Simulation summary

Au₄Cu₂ZrPbTe₈ in Amm2, #38 was studied in HSE06, where its ΔEf equals -0.19 eV/atom.
Within PBEsol, Ti₂TaSiGe₅ in C2, #5 is found to have a ΔEf of -0.49 eV/atom.
Within PBEsol, Ca₄MnCoTa₂O₁₂ in P1̄, #2 (remark: doubtful) is found to have a ΔEf of -2.71 eV/atom.
Al3Ga3PAs5 in R3 was studied in PBEsol, where its ΔEf equals -0.38 eV/atom.